First-principles data

Task: estimate the HSE06 on r2SCAN geometries result for an O atom (bonded to 2 Ga and 1 Zn; to 1 Ga and 2 Zn without the defect; 1.95 Å from the defect) at an O vacancy holding two H (charge +2; as one H on metal and a hydroxyl; the missing O was bonded to 2 Ga and 1 Zn; nearest metals Ga at 1.7 Å, Ga at 2.1 Å, Zn at 2.2 Å, Zn at 3.3 Å and Zn at 3.5 Å) in amorphous ternary oxide containing gallium and zinc in a mole ratio of 1 to 1 (remark: such values missed their lab check; a learned potential made the glass).
Answer: ¹⁷O quadrupolar coupling constant C_Q 4.52 MHz